Task: estimate the DFT-r2SCAN result for the Σ13 (001) twist grain boundary in fcc Al.
Answer: shortest Al-Al distance 2.58 Å

Task: estimate the DFT-r2SCAN result for the CsCl-type RuAl Σ3 (441)/(225)[1-10] asymmetric tilt boundary.
Answer: shortest Al-Al distance 2.49 Å, shortest Al-Ru distance 2.42 Å and shortest Ru-Ru distance 2.30 Å